Task: estimate the PBEsol+D3 result for the CdZnO2(11-20) surface (R3m) (3.4 Å film).
Answer: calculated E_gap 1.71 eV

Q: What does WC give for the (100) surface of WNb (Cmmm) (11.2 Å film)?
A: The DOS within ~0.2 eV of EF is 1.161 states/eV per atom.

Task: estimate the DFT-r2SCAN result for Mg2CdZnO4 (Pmm2).
Answer: heat of formation -2.11 eV/atom

Task: estimate the MACE-MPA-0 (machine-learned potential) result for the CdGePAs(11-20) surface (R3m) (4.1 Å film).
Answer: surface energy σ 0.20 J/m2

Task: estimate the revPBE result for the diamond cubic Si(111) surface (Fd-3m) (9.4 Å film, hydrogen-capped).
Answer: ionization energy 4.79 eV

Task: estimate the rSCAN result for V(P)^0 (site 1 of 2) in Ga3PAs2 (P3m1) (36-atom cell, from the pure elements) (remark: doubtful: it includes the strain energy of another functional's geometry).
Answer: E_f 3.49 eV

Task: estimate the DFT-PBE result for the CdZnS2(11-20) surface (R3m) (6.0 Å film).
Answer: calculated Eg (direct) 1.984 eV

Task: estimate the DFT-PBE result for a two-dimensional crystal of WSeTe (P63mc) (2 layers) (remark: doubtful).
Answer: electron affinity χ 4.56 eV